r²SCAN gives the Pd<sub>3</sub>B/gallium arsenide (001) interface an interface energy of 0.58 J m⁻².

r²SCAN predicts that the ZrPt<sub>3</sub>/germanium(111) interface has an interface energy of 0.10 J m⁻².

r²SCAN predicts that Ti2N on c-BN(001) has an interface energy of 2.36 J m⁻².

r²SCAN gives the Ti<sub>3</sub>Pd<sub>5</sub>/SiGe(110) interface an interface energy of 0.03 J m⁻².